Relaxed structures from a DFT study of I on P's site in InAl3P4 (P-43m)

They can include metastable forms and reference structures, such as a clean host or a free molecule. Learned potentials proposed many of the starting structures, and made any amorphous part.

A periodic cell (Al18IIn6P23, charge +2), relaxed in r2SCAN:
48
Lattice="-5.5794 -5.5794 5.5794 -5.5794 5.5794 5.5794 -5.5794 0 -11.1589" pbc="T T T"
P -7.074 -1.488 -9.663
P -7.075 1.429 -7.001
Al -8.136 -2.553 -5.822
In -5.549 0.031 -5.557
Al -8.391 2.78 -5.551
I -9.728 -4.143 -4.156
P -7.007 -1.443 -4.104
P -9.699 1.446 -4.124
Al -8.363 0.021 -2.792
Al -2.804 -0.008 -2.813
Al -11.125 2.778 -2.814
Al -5.55 2.765 -2.772
Al -11.397 -2.555 -2.565
P -15.24 -1.486 -1.495
P -4.114 -1.455 -1.46
P -12.563 1.426 -1.487
P -7.034 1.458 -1.459
P -7.006 -4.104 -1.436
P -9.68 -1.443 -1.442
P -9.722 4.083 -1.406
Al -8.366 -2.796 0.023
In -11.109 0.031 0.038
In -5.591 -0.02 -0.024
Al -8.344 2.765 0.03
P -12.558 -1.493 1.428
P -4.146 1.453 1.415
P -9.69 -4.118 1.46
P -7.038 -1.45 1.452
P -9.667 1.452 1.484
P -7.028 4.126 1.462
Al -2.824 0.042 2.747
Al -5.584 -2.783 2.759
Al -8.348 -0.008 2.808
Al -11.118 2.778 2.787
Al -5.576 2.768 2.76
Al -13.703 -0.239 3.027
P -7.075 -4.08 4.084
P -9.699 -1.449 4.12
P -4.155 -1.407 4.083
P -7.03 1.472 4.121
In -5.851 5.32 5.308
Al -8.403 -2.788 5.578
In -11.139 -0.017 5.597
In -5.584 0.036 5.576
Al -8.392 2.771 5.571
P -7.077 -1.409 7.005
P -9.723 1.469 7.028
Al -8.4 0.043 8.344

A periodic cell (Al18IIn6P23), relaxed in r2SCAN with forces of up to 0.12 eV/Å left:
48
Lattice="-5.5794 -5.5794 5.5794 -5.5794 5.5794 5.5794 -5.5794 0 -11.1589" pbc="T T T"
P -7.051 -1.476 -9.581
P -7.058 1.432 -6.983
Al -8.171 -2.583 -5.818
In -5.531 0.016 -5.57
Al -8.375 2.788 -5.551
I -9.818 -4.218 -4.234
P -7.025 -1.445 -4.128
P -9.708 1.443 -4.131
Al -8.372 0.021 -2.805
Al -11.126 2.787 -2.795
Al -5.546 2.759 -2.779
Al -2.737 -0.008 -2.745
Al -11.401 -2.576 -2.591
P -15.169 -1.475 -1.469
P -4.132 -1.461 -1.467
P -9.699 -1.442 -1.456
P -12.561 1.43 -1.478
P -7.03 1.448 -1.469
P -7.037 -4.106 -1.447
P -9.685 4.079 -1.416
Al -8.387 -2.797 0.015
In -11.135 0.018 0.038
In -5.572 -0.013 -0.024
Al -8.331 2.757 0.026
P -7.038 -1.446 1.423
P -4.141 1.463 1.429
P -7.022 4.123 1.446
P -9.678 -4.14 1.47
P -12.569 -1.491 1.456
P -9.681 1.446 1.479
Al -5.587 -2.762 2.757
Al -8.342 -0.028 2.812
Al -2.799 0.038 2.757
Al -11.144 2.781 2.783
Al -5.566 2.812 2.811
Al -13.779 -0.169 2.954
P -7.038 -4.006 4.113
P -9.718 -1.446 4.126
P -4.136 -1.404 4.066
P -7.023 1.44 4.128
In -6.274 4.87 4.891
Al -8.393 -2.767 5.575
In -11.154 -0.006 5.591
In -5.59 -0.018 5.562
Al -8.337 2.822 5.577
P -7.089 -1.398 7.02
P -9.717 1.476 7.016
Al -8.403 0.038 8.363

A periodic cell (Al18IIn6P23, charge +1, atomic moments summing to 0.2 μB), relaxed in r2SCAN:
48
Lattice="-5.5794 -5.5794 5.5794 -5.5794 5.5794 5.5794 -5.5794 0 -11.1589" pbc="T T T"
P -7.081 1.417 -7.002
Al -8.083 -2.492 -5.89
In -5.56 -0.006 -5.587
Al -8.386 2.778 -5.567
I -9.739 -4.141 -4.166
P -7.011 -1.438 -4.107
P -9.706 1.442 -4.132
Al -8.372 0.012 -2.8
Al -2.816 -0.007 -2.825
Al -11.139 2.779 -2.81
Al -5.56 2.755 -2.783
Al -11.47 -2.491 -2.511
P -4.122 -1.463 -1.466
P -12.566 1.417 -1.496
P -7.037 1.446 -1.461
P -7.017 -4.126 -1.439
P -9.683 -1.439 -1.445
P -9.708 4.069 -1.422
Al -8.373 -2.803 0.009
In -11.14 0 0.024
In -5.588 -0.018 -0.024
Al -8.35 2.751 0.026
P -9.707 -4.13 1.436
P -12.579 -1.503 1.437
P -7.047 -1.452 1.438
P -4.135 1.441 1.416
P -9.697 1.444 1.47
P -7.033 4.12 1.453
Al -5.603 -2.796 2.75
Al -8.363 -0.005 2.792
Al -2.814 0.01 2.757
Al -11.139 2.772 2.787
Al -5.585 2.754 2.752
Al -13.743 -0.226 2.989
P -7.075 -4.107 4.082
P -9.707 -1.458 4.107
P -4.172 -1.42 4.064
P -7.036 1.455 4.119
P -4.092 4.076 4.078
In -5.864 5.275 5.289
Al -8.406 -2.801 5.558
In -11.141 -0.021 5.59
In -5.584 0.009 5.57
Al -8.4 2.757 5.567
P -7.094 -1.417 6.983
P -9.726 1.452 7.037
P -7.077 4.08 7.062
Al -8.39 0.01 8.354

A periodic cell (Al18IIn6P23), relaxed in r2SCAN with forces of up to 0.10 eV/Å left:
48
Lattice="-5.5794 -5.5794 5.5794 -5.5794 5.5794 5.5794 -5.5794 0 -11.1589" pbc="T T T"
P -7.081 1.375 -7.001
Al -8.106 -2.497 -5.846
In -11.148 0.025 -5.563
In -5.564 -0.011 -5.582
Al -8.328 2.814 -5.601
I -9.722 -4.13 -4.146
P -7.013 -1.422 -4.082
P -9.682 1.477 -4.136
Al -13.899 -0.03 -2.762
Al -8.39 0.023 -2.781
Al -2.812 -0.002 -2.821
Al -11.125 2.8 -2.805
Al -5.565 2.768 -2.77
Al -11.847 -2.119 -2.139
P -4.116 -1.455 -1.452
P -12.549 1.469 -1.481
P -6.999 -4.115 -1.417
P -9.67 -1.446 -1.449
P -7.034 1.45 -1.448
P -9.692 4.09 -1.42
Al -8.376 -2.786 0.008
In -11.145 -0.008 0.016
In -5.586 -0.01 -0.009
Al -8.347 2.765 0.028
P -9.707 -4.121 1.445
P -4.135 1.448 1.431
P -12.572 -1.483 1.473
P -7.043 -1.45 1.45
P -9.698 1.463 1.476
P -7.029 4.132 1.45
Al -5.593 -2.796 2.757
Al -8.362 0.011 2.795
Al -2.809 -0.003 2.77
Al -11.137 2.786 2.799
Al -5.592 2.772 2.767
Al -13.754 -0.181 2.975
P -7.079 -4.101 4.08
P -9.703 -1.451 4.108
P -4.18 -1.418 4.08
P -7.031 1.456 4.126
P -4.1 4.082 4.083
In -5.829 5.313 5.314
Al -8.405 -2.794 5.559
In -11.114 -0.002 5.607
Al -8.391 2.756 5.58
P -7.087 -1.422 6.943
P -9.691 1.449 7.072
P -7.067 4.086 7.057

A periodic cell (Al18IIn6P23), relaxed in r2SCAN with forces of up to 0.11 eV/Å left:
48
Lattice="-5.5794 -5.5794 5.5794 -5.5794 5.5794 5.5794 -5.5794 0 -11.1589" pbc="T T T"
Al -8.377 -0.04 -8.339
P -7.09 1.413 -6.961
Al -7.817 -2.215 -6.149
In -11.151 0.016 -5.558
In -5.584 -0.048 -5.572
Al -8.383 2.784 -5.55
I -9.739 -4.142 -4.114
P -7.036 -1.453 -4.058
P -9.715 1.46 -4.099
Al -8.378 0.014 -2.782
Al -2.829 -0.022 -2.805
Al -5.57 2.748 -2.763
Al -11.173 2.788 -2.75
Al -11.609 -2.351 -2.361
P -12.569 1.376 -1.483
P -7.021 -4.142 -1.41
P -4.137 -1.478 -1.445
P -9.666 -1.447 -1.432
P -7.033 1.434 -1.433
P -9.69 4.062 -1.395
Al -8.383 -2.816 0.023
In -11.149 -0.031 0.037
In -5.583 -0.024 0.011
Al -8.35 2.742 0.044
P -9.719 -4.141 1.454
P -12.589 -1.504 1.477
P -7.059 -1.468 1.453
P -9.709 1.439 1.491
P -4.123 1.425 1.456
P -7.038 4.106 1.475
Al -5.623 -2.812 2.768
Al -8.373 -0.015 2.807
Al -5.592 2.741 2.778
Al -11.161 2.766 2.808
Al -13.792 -0.195 2.978
P -7.09 -4.13 4.097
P -9.713 -1.471 4.125
P -4.225 -1.434 4.077
P -7.047 1.44 4.136
P -4.119 4.068 4.104
In -5.821 5.321 5.367
Al -8.415 -2.823 5.572
In -11.144 -0.031 5.613
Al -8.402 2.75 5.581
P -7.106 -1.424 6.965
P -9.725 1.441 7.061
P -7.081 4.065 7.067
Al -8.382 -0.029 8.378

A periodic cell (Al18IIn6P23), relaxed in r2SCAN:
48
Lattice="-5.5794 -5.5794 5.5794 -5.5794 5.5794 5.5794 -5.5794 0 -11.1589" pbc="T T T"
P -7.086 1.394 -6.987
Al -7.891 -2.292 -6.082
In -11.151 0.01 -5.579
In -5.572 -0.046 -5.593
Al -8.364 2.788 -5.585
I -9.722 -4.148 -4.148
P -7.021 -1.444 -4.075
P -9.705 1.459 -4.133
Al -8.378 0.018 -2.8
Al -2.822 -0.023 -2.83
Al -5.567 2.749 -2.784
Al -11.154 2.785 -2.788
Al -11.683 -2.272 -2.302
P -4.129 -1.475 -1.465
P -9.657 -1.448 -1.453
P -12.555 1.397 -1.505
P -7.03 1.434 -1.453
P -7.011 -4.139 -1.432
P -9.687 4.066 -1.425
Al -8.376 -2.814 0.001
In -11.146 -0.035 0.011
In -5.581 -0.023 -0.011
Al -8.347 2.745 0.02
P -9.713 -4.14 1.433
P -7.052 -1.467 1.434
P -4.122 1.431 1.429
P -7.031 4.11 1.445
P -12.582 -1.504 1.456
P -9.701 1.438 1.464
Al -5.615 -2.815 2.745
Al -8.366 -0.01 2.785
Al -2.799 -0.029 2.781
Al -5.59 2.746 2.754
Al -11.146 2.762 2.787
Al -13.779 -0.192 2.952
P -7.085 -4.13 4.073
P -9.707 -1.471 4.098
P -4.211 -1.429 4.051
P -7.037 1.441 4.114
P -4.112 4.067 4.079
In -5.815 5.318 5.339
Al -8.409 -2.819 5.545
In -11.133 -0.027 5.588
Al -8.396 2.746 5.561
P -7.105 -1.425 6.94
P -9.715 1.439 7.044
P -7.074 4.066 7.044
Al -8.366 -0.031 8.365

A periodic cell (Al36IIn12P47, charge +2), relaxed in r2SCAN:
96
Lattice="5.5794 11.1589 5.5794 5.5794 5.5794 -11.1589 -5.5794 11.1589 -5.5794" pbc="T T T"
P 4.114 12.623 -12.622
P 1.429 15.25 -12.563
Al 2.804 13.924 -11.125
In 0.009 16.764 -11.117
Al 2.78 19.52 -11.123
P 4.088 9.76 -9.728
P 1.45 12.61 -9.709
P -1.451 15.287 -9.709
P 4.134 15.283 -9.702
P 1.464 18.197 -9.673
P 4.123 20.867 -9.708
P 7.036 23.765 -9.7
Al -0.008 8.38 -8.364
Al 2.757 11.187 -8.35
Al 0.03 13.967 -8.399
Al 5.58 13.955 -8.352
Al 2.803 16.73 -8.358
Al 5.57 19.533 -8.368
Al 2.79 22.308 -8.362
Al 8.369 22.309 -8.367
Al 5.588 25.077 -8.37
Al 5.334 8.61 -8.136
P -1.418 12.601 -7.081
P 9.66 18.253 -7.077
P 4.076 7.023 -6.994
P 1.448 9.707 -7.03
P 7.041 9.731 -7.006
P 4.118 12.62 -7.034
P 1.459 15.281 -7.035
P 7.039 15.293 -7.029
P 4.122 18.201 -7.04
P 1.457 20.863 -7.029
P 7.023 20.871 -7.036
P 4.112 23.785 -7.043
In 10.872 16.474 -5.863
Al -2.557 14.19 -5.823
Al 2.793 2.801 -5.583
In 0.039 11.185 -5.569
Al 8.332 13.922 -5.575
Al 2.8 13.96 -5.577
In 5.568 16.743 -5.582
In 0.04 16.775 -5.599
Al 2.797 19.535 -5.585
Al 8.325 19.539 -5.568
In 5.564 22.325 -5.588
Al 2.756 8.388 -5.547
In 5.558 11.196 -5.54
P 1.449 7.029 -4.127
P -1.406 9.671 -4.149
P 4.123 9.702 -4.121
I -4.145 12.583 -4.144
P 1.484 12.618 -4.114
P 7.034 12.615 -4.095
P -1.427 15.31 -4.117
P 4.129 15.284 -4.123
P 9.665 15.254 -4.088
P 1.484 18.195 -4.123
P 7.022 18.203 -4.121
P 4.128 20.863 -4.128
Al 2.809 5.608 -2.82
Al 0.032 8.345 -2.774
Al 5.58 8.381 -2.78
Al 2.801 11.151 -2.776
Al 0.035 13.942 -2.798
Al 5.573 13.956 -2.781
Al 2.796 16.729 -2.789
Al 8.324 16.749 -2.79
Al 0.002 19.501 -2.826
Al 2.787 22.328 -2.834
Al -2.552 10.91 -2.551
P 1.43 4.18 -1.49
P 4.126 7.041 -1.459
P 4.118 12.623 -1.457
P 1.452 15.287 -1.456
P -1.459 18.207 -1.457
P 4.114 18.205 -1.464
P 1.489 20.834 -1.491
P 1.459 9.703 -1.445
P -1.442 12.633 -1.441
P 7.031 15.284 -1.45
In 0.013 5.638 0.015
Al 2.806 8.376 0.001
In 0.029 11.155 0.028
In 5.576 11.164 -0.011
Al 2.79 13.953 -0.007
In -0.006 16.737 -0.006
In 5.569 16.744 -0.013
Al 2.785 19.497 0.01
P 7.035 12.623 1.444
P 4.12 15.292 1.446
P 1.469 7.062 1.47
P 4.13 9.715 1.46
P 1.454 12.638 1.455
Al 5.589 13.96 2.748
Al 2.785 5.605 2.786
Al 2.76 11.162 2.761

A periodic cell (Al36IIn12P47), relaxed in r2SCAN:
96
Lattice="5.5794 11.1589 5.5794 5.5794 5.5794 -11.1589 -5.5794 11.1589 -5.5794" pbc="T T T"
I 1.319 18.075 -15.414
Al 2.965 16.553 -13.77
P 4.123 12.615 -12.611
P 1.45 15.254 -12.563
P 4.131 18.211 -12.602
P 4.115 23.758 -12.619
Al 2.771 8.382 -11.155
In 5.57 22.318 -11.164
In 5.595 11.197 -11.139
Al 2.812 13.929 -11.127
In 0.014 16.763 -11.136
In 5.607 16.752 -11.126
Al 2.786 19.53 -11.128
P 4.087 9.76 -9.711
P 1.452 12.612 -9.707
P 7.048 12.636 -9.687
P -1.449 15.289 -9.712
P 4.129 15.29 -9.699
P 1.465 18.203 -9.677
P 7.055 18.194 -9.68
P 4.126 20.867 -9.695
P 7.038 23.771 -9.696
Al 8.37 11.162 -8.365
Al 0.034 13.973 -8.391
Al 2.807 16.741 -8.353
Al 5.586 19.524 -8.369
Al 2.784 22.319 -8.367
Al 8.37 22.309 -8.364
Al 5.578 25.088 -8.351
Al 2.764 11.185 -8.342
Al 5.578 13.968 -8.347
Al 8.413 16.728 -8.322
Al 0.008 19.542 -8.348
Al 5.367 8.564 -8.174
P -1.408 12.615 -7.077
P 4.078 7.036 -6.982
P 1.443 9.71 -7.024
P 7.034 9.716 -7.01
P 4.119 12.624 -7.029
P 1.47 15.285 -7.03
P 7.018 15.288 -7.019
P 4.124 18.209 -7.032
P 9.698 18.314 -7.038
P 1.466 20.87 -7.025
P 7.03 20.871 -7.037
P 4.118 23.768 -7.03
In 10.443 16.014 -6.29
Al -2.6 14.142 -5.786
In 0.019 11.184 -5.562
Al 2.807 13.962 -5.566
Al 8.41 13.989 -5.574
In 5.572 16.744 -5.579
In 0.035 16.771 -5.582
Al 2.792 19.529 -5.571
In 5.571 22.313 -5.593
Al 2.764 8.393 -5.541
In 5.574 11.193 -5.54
P 1.447 7.032 -4.123
P -1.409 9.675 -4.127
P 4.125 9.707 -4.107
P 1.476 12.624 -4.109
P 7.048 12.63 -4.117
P -1.434 15.295 -4.122
P 4.131 15.291 -4.111
P 1.459 18.208 -4.109
P 7.03 18.205 -4.114
P 4.132 20.87 -4.13
P 9.69 15.282 -3.992
Al -0.001 2.804 -2.804
Al 2.811 5.605 -2.81
Al 0.027 8.35 -2.764
Al 2.801 11.162 -2.768
Al 5.584 13.948 -2.784
Al 0.026 13.95 -2.787
Al 2.788 16.739 -2.791
Al 8.341 16.742 -2.769
Al 5.567 19.532 -2.786
Al 2.804 22.322 -2.812
Al 0.003 19.566 -2.747
P 1.444 4.18 -1.487
P 4.125 7.044 -1.455
P 4.123 12.629 -1.452
P 4.124 18.191 -1.459
P 1.581 20.86 -1.466
P 1.456 9.71 -1.446
P 1.46 15.287 -1.449
P 7.023 15.29 -1.443
Al 2.809 8.39 0.004
In 5.578 11.165 -0.005
Al 2.787 13.946 0.01
Al 8.368 13.952 -0.01
In 5.561 16.735 -0.005
Al 2.801 19.509 0.003
P 4.139 9.711 1.443
P 7.041 12.627 1.454
P 4.119 15.293 1.453

A periodic cell (Al36IIn12P47, charge +1, atomic moments summing to 0.2 μB), relaxed in r2SCAN:
96
Lattice="5.5794 11.1589 5.5794 5.5794 5.5794 -11.1589 -5.5794 11.1589 -5.5794" pbc="T T T"
Al 2.795 11.147 -13.941
P 1.437 15.248 -12.564
In -0.004 11.167 -11.163
Al -2.781 13.959 -11.162
Al 2.808 13.924 -11.131
In -0.002 16.741 -11.126
Al 2.782 19.517 -11.133
P 4.084 9.757 -9.729
P 1.456 12.616 -9.706
P -1.456 15.284 -9.696
P 4.133 15.282 -9.699
P 1.458 18.191 -9.683
P 4.122 20.862 -9.706
P 7.038 23.761 -9.698
Al -0.006 8.378 -8.359
Al 2.769 11.18 -8.352
Al 0.023 13.961 -8.389
Al 5.58 13.951 -8.355
Al 2.8 16.727 -8.363
Al 5.573 19.529 -8.367
Al 2.79 22.307 -8.362
Al 5.59 25.078 -8.362
Al 5.279 8.645 -8.079
P -1.405 12.584 -7.089
P 4.069 7.006 -6.983
P 1.46 9.705 -7.036
P 7.049 9.727 -7.007
P 4.119 12.623 -7.035
P 1.462 15.28 -7.037
P 7.04 15.287 -7.027
P 4.122 18.195 -7.041
P 1.456 20.861 -7.03
P 7.027 20.866 -7.036
P 4.115 23.779 -7.04
Al -2.502 14.223 -5.878
In 10.876 16.461 -5.86
In -0.004 5.587 -5.582
Al 2.768 8.383 -5.556
In 0.032 11.163 -5.58
In 5.555 11.179 -5.556
Al 8.339 13.921 -5.572
Al 2.798 13.956 -5.581
In 5.571 16.74 -5.581
In 0.023 16.759 -5.605
Al 2.798 19.53 -5.586
Al 8.335 19.535 -5.57
I -4.15 12.607 -4.15
P 1.455 7.035 -4.123
P -1.406 9.668 -4.142
P 4.122 9.702 -4.117
P 1.476 12.612 -4.122
P 7.028 12.609 -4.098
P 9.666 15.249 -4.08
P -1.428 15.306 -4.11
P 4.127 15.282 -4.123
P 1.479 18.189 -4.13
P 7.026 18.198 -4.117
P 4.133 20.859 -4.133
Al 2.806 5.6 -2.808
Al 0.028 8.343 -2.771
Al 5.577 8.377 -2.782
Al 2.796 11.148 -2.778
Al 0.026 13.938 -2.797
Al 5.572 13.953 -2.78
Al 2.796 16.729 -2.789
Al 8.331 16.739 -2.78
Al 0.006 19.502 -2.818
Al 2.798 22.318 -2.828
Al -2.572 10.922 -2.571
P 1.429 4.177 -1.495
P -1.463 7.044 -1.463
P 4.124 7.045 -1.461
P 4.117 12.617 -1.458
P 1.453 15.282 -1.458
P -1.46 18.204 -1.458
P 4.117 18.199 -1.461
P 1.498 20.83 -1.491
P 1.461 9.7 -1.447
P -1.445 12.63 -1.445
P 7.026 15.28 -1.446
In 0.003 5.618 0.003
Al 2.804 8.372 0.001
In 0.017 11.148 0.016
In 5.577 11.161 -0.009
Al 2.79 13.949 -0.005
In -0.007 16.733 -0.007
Al 2.793 19.499 0.012
P 7.041 12.618 1.448
P 4.121 15.287 1.448
P 1.464 7.05 1.464
P 4.131 9.709 1.461
P 1.452 12.627 1.454
Al 2.787 5.594 2.788
Al 2.768 11.157 2.77
Al 5.588 13.956 2.757
P 4.087 12.667 4.088

A periodic cell (Al36IIn12P47), relaxed in r2SCAN:
96
Lattice="5.5794 11.1589 5.5794 5.5794 5.5794 -11.1589 -5.5794 11.1589 -5.5794" pbc="T T T"
I 1.432 18.221 -15.268
P 1.455 15.246 -12.577
In 0.025 11.18 -11.15
Al -2.776 13.958 -11.172
In 0.005 16.747 -11.154
Al 2.776 19.542 -11.152
Al 2.807 13.911 -11.13
P 4.097 9.735 -9.791
P 1.496 12.59 -9.671
P -1.446 15.284 -9.708
P 4.127 15.288 -9.709
P 1.455 18.201 -9.697
P 4.124 20.866 -9.706
Al 0.041 13.954 -8.409
Al 5.584 13.97 -8.364
Al 2.797 16.738 -8.377
Al 5.573 19.53 -8.376
Al 2.784 22.322 -8.379
Al 5.596 25.086 -8.372
Al 2.855 11.109 -8.309
Al 4.89 9.043 -7.694
P -1.411 12.602 -7.094
P 4.073 6.951 -7.019
P 1.43 9.699 -7.044
P 7.087 9.715 -7.043
P 4.132 12.674 -7.038
P 1.463 15.289 -7.049
P 7.049 15.291 -7.033
P 4.122 18.198 -7.046
P 1.466 20.868 -7.036
P 7.02 20.867 -7.049
P 4.131 23.774 -7.045
Al -2.572 14.152 -5.812
In 0.024 5.606 -5.569
Al 2.851 8.428 -5.628
In 5.529 11.136 -5.609
In 0.01 11.16 -5.586
Al 8.34 13.913 -5.58
Al 2.802 13.969 -5.588
In 5.577 16.741 -5.586
In 0.021 16.757 -5.611
Al 2.801 19.535 -5.59
Al 8.339 19.538 -5.585
P 1.491 7.075 -4.145
P -1.41 9.658 -4.14
P 4.125 9.714 -4.076
P 1.475 12.611 -4.132
P 7.012 12.599 -4.125
P 9.676 15.243 -4.109
P -1.429 15.307 -4.128
P 4.129 15.287 -4.123
P 1.479 18.186 -4.138
P 7.027 18.193 -4.125
P 4.136 20.865 -4.142
Al -2.781 5.566 -2.788
Al 2.805 5.609 -2.831
Al 0.034 8.335 -2.781
Al 5.579 8.384 -2.779
Al 2.793 11.151 -2.768
Al 0.02 13.934 -2.811
Al 5.578 13.943 -2.792
Al 2.792 16.722 -2.789
Al 8.334 16.717 -2.789
Al 0.009 19.503 -2.825
Al 5.566 19.533 -2.785
Al 2.801 22.317 -2.827
Al -2.584 10.949 -2.604
P 1.448 4.172 -1.503
P -1.456 7.037 -1.468
P 4.125 7.04 -1.468
P 4.117 12.626 -1.457
P 1.447 15.276 -1.461
P 7.016 15.272 -1.45
P -1.452 18.205 -1.471
P 4.119 18.182 -1.464
P 1.496 20.827 -1.493
P 1.453 9.703 -1.449
P -1.444 12.634 -1.446
In 0.01 5.605 -0.004
Al 2.799 8.369 -0.009
In 0.009 11.152 0.007
In 5.579 11.164 -0.017
Al 2.795 13.956 -0.004
In -0.011 16.736 -0.013
Al 2.801 19.495 0.003
P 4.134 9.704 1.446
P 1.456 12.626 1.447
P 7.046 12.617 1.443
P 4.136 15.292 1.445
P 1.465 7.052 1.457
P 1.461 18.181 1.451
Al 2.788 5.587 2.787
Al 2.776 11.152 2.761
Al 5.594 13.952 2.76
P 4.092 12.648 4.082
In 5.356 10.928 5.34

A periodic cell (Al18IIn6P23), relaxed in r2SCAN with forces of up to 0.12 eV/Å left:
48
Lattice="-5.5794 -5.5794 5.5794 -5.5794 5.5794 5.5794 -5.5794 0 -11.1589" pbc="T T T"
Al -8.359 -0.006 -8.35
P -9.671 4.089 -7.057
P -7.071 1.429 -6.963
Al -7.901 -2.298 -6.032
In -11.137 0.031 -5.561
In -5.57 -0.038 -5.583
Al -8.358 2.811 -5.554
I -9.708 -4.112 -4.12
P -7.005 -1.426 -4.052
P -9.687 1.471 -4.107
P -12.639 4.086 -4.083
Al -13.932 -0.007 -2.771
Al -8.358 0.034 -2.775
Al -2.811 0.005 -2.811
Al -11.133 2.806 -2.769
Al -5.546 2.77 -2.762
Al -11.6 -2.318 -2.35
P -12.539 1.419 -1.484
P -6.996 -4.119 -1.412
P -4.111 -1.453 -1.442
P -9.646 -1.427 -1.429
P -7.014 1.459 -1.433
P -9.67 4.08 -1.403
Al -8.361 -2.797 0.026
In -11.136 -0.016 0.03
In -5.57 -0.004 0.007
Al -8.327 2.766 0.046
P -9.707 -4.123 1.446
P -4.108 1.446 1.447
P -12.566 -1.485 1.476
P -7.039 -1.447 1.457
P -9.689 1.458 1.484
P -7.016 4.132 1.474
Al -5.599 -2.792 2.769
Al -8.348 0.016 2.807
Al -11.127 2.783 2.813
Al -5.57 2.764 2.774
Al -13.758 -0.18 2.982
P -7.072 -4.106 4.095
P -9.687 -1.446 4.121
P -4.191 -1.406 4.075
P -7.022 1.467 4.14
In -5.823 5.317 5.344
Al -8.395 -2.798 5.57
In -11.121 -0.009 5.61
Al -8.383 2.768 5.59
P -7.088 -1.4 6.967
P -9.705 1.458 7.066

A periodic cell (Al18IIn6P23, charge +2), relaxed in HSE06:
48
Lattice="-5.5794 -5.5794 5.5794 -5.5794 5.5794 5.5794 -5.5794 0 -11.1589" pbc="T T T"
P -7.071 1.433 -7.001
Al -8.136 -2.551 -5.819
In -5.545 0.03 -5.565
Al -8.39 2.78 -5.551
I -9.715 -4.131 -4.136
P -7.007 -1.433 -4.112
P -9.699 1.447 -4.126
Al -8.364 0.023 -2.792
Al -2.808 -0.008 -2.816
Al -11.123 2.78 -2.814
Al -5.551 2.765 -2.772
Al -11.4 -2.55 -2.562
P -4.119 -1.454 -1.459
P -12.566 1.435 -1.484
P -7.031 1.453 -1.456
P -7.007 -4.108 -1.434
P -9.685 -1.435 -1.438
P -9.714 4.085 -1.408
Al -8.366 -2.793 0.022
In -11.119 0.033 0.037
In -5.587 -0.016 -0.02
Al -8.345 2.759 0.032
P -12.562 -1.491 1.432
P -7.037 -1.446 1.448
P -4.141 1.454 1.418
P -9.692 -4.119 1.456
P -1.49 -1.488 1.488
P -9.678 1.45 1.481
P -7.028 4.127 1.458
Al -2.819 0.042 2.746
Al -5.586 -2.783 2.756
Al -8.352 -0.006 2.802
Al -11.125 2.781 2.785
Al -5.584 2.761 2.758
Al -13.705 -0.237 3.025
P -7.072 -4.088 4.085
P -9.699 -1.449 4.12
P -4.147 -1.412 4.08
P -7.03 1.46 4.129
In -5.848 5.313 5.305
Al -8.402 -2.788 5.576
In -11.137 -0.018 5.597
In -5.576 0.026 5.577
Al -8.395 2.768 5.57
P -7.077 -1.409 7.007
P -9.72 1.465 7.032
Al -8.398 0.042 8.35
P -9.667 -1.491 9.661

A periodic cell (Al18IIn6P23, charge +1, net moment 1 μB), relaxed in HSE06 with forces of up to 0.13 eV/Å left:
48
Lattice="-5.5794 -5.5794 5.5794 -5.5794 5.5794 5.5794 -5.5794 0 -11.1589" pbc="T T T"
P -7.079 1.414 -7
Al -8.083 -2.491 -5.894
In -5.566 -0.01 -5.575
Al -8.38 2.779 -5.564
I -9.729 -4.116 -4.151
P -7.022 -1.449 -4.097
P -9.709 1.445 -4.136
Al -8.377 0.018 -2.803
Al -2.812 -0.008 -2.824
Al -11.139 2.777 -2.806
Al -5.563 2.755 -2.78
Al -11.474 -2.488 -2.507
P -9.671 -1.451 -1.45
P -4.124 -1.462 -1.469
P -12.567 1.414 -1.496
P -7.037 1.442 -1.461
P -7.023 -4.121 -1.449
P -9.715 4.074 -1.417
Al -8.371 -2.809 0.016
In -11.13 -0.003 0.016
In -5.585 -0.018 -0.023
Al -8.352 2.751 0.021
P -9.707 -4.131 1.444
P -12.57 -1.497 1.434
P -7.047 -1.452 1.439
P -4.14 1.441 1.424
P -7.036 4.116 1.449
P -9.692 1.441 1.467
Al -5.601 -2.799 2.741
Al -8.364 -0.006 2.793
Al -2.816 0.008 2.76
Al -11.133 2.768 2.783
Al -5.588 2.757 2.756
Al -13.75 -0.225 2.983
P -7.077 -4.097 4.08
P -9.71 -1.457 4.108
P -4.179 -1.422 4.064
P -7.038 1.455 4.117
P -4.085 4.072 4.076
In -5.855 5.285 5.297
Al -8.416 -2.804 5.561
In -11.149 -0.018 5.586
In -5.585 0.014 5.569
Al -8.398 2.76 5.564
P -7.092 -1.422 6.976
P -9.721 1.45 7.028
P -7.078 4.073 7.068
Al -8.387 0.008 8.348

A periodic cell (Al18IIn6P23), relaxed in HSE06 with forces of up to 0.10 eV/Å left:
48
Lattice="-5.5794 -5.5794 5.5794 -5.5794 5.5794 5.5794 -5.5794 0 -11.1589" pbc="T T T"
P -7.049 -1.472 -9.572
P -7.056 1.429 -6.993
Al -8.18 -2.586 -5.804
In -5.533 0.027 -5.563
Al -8.365 2.786 -5.548
I -9.844 -4.233 -4.26
P -7.022 -1.442 -4.122
P -9.719 1.443 -4.147
Al -8.378 0.028 -2.813
Al -11.13 2.78 -2.796
Al -5.556 2.753 -2.778
Al -2.721 -0.003 -2.739
Al -11.381 -2.582 -2.591
P -7.028 -4.11 -1.452
P -15.157 -1.469 -1.459
P -4.118 -1.464 -1.478
P -12.572 1.43 -1.475
P -7.035 1.437 -1.463
P -9.685 -1.437 -1.446
P -9.701 4.087 -1.419
Al -8.382 -2.81 0.017
In -11.126 0.029 0.036
In -5.56 -0.018 -0.028
Al -8.34 2.759 0.018
P -7.043 -1.442 1.413
P -4.143 1.464 1.425
P -9.677 -4.14 1.48
P -12.563 -1.477 1.454
P -9.666 1.441 1.488
P -7.032 4.109 1.451
Al -5.594 -2.762 2.748
Al -8.335 -0.036 2.824
Al -2.811 0.037 2.757
Al -11.137 2.781 2.781
Al -5.558 2.823 2.816
Al -13.789 -0.162 2.95
P -7.025 -4.001 4.127
P -9.736 -1.444 4.124
P -4.144 -1.414 4.07
P -7.025 1.456 4.121
In -6.269 4.871 4.895
Al -8.4 -2.764 5.57
In -11.161 -0.008 5.605
In -5.599 -0.016 5.554
Al -8.333 2.829 5.58
P -7.079 -1.412 7.019
P -9.716 1.476 7.017
Al -8.4 0.035 8.353
